Al0.8Ta0.2O1.46N0.16/GaN heterojunction
functional: dielectric-dependent PBE0
remark: a learned potential made the glass
theoretical insulator gap: 6.268 eV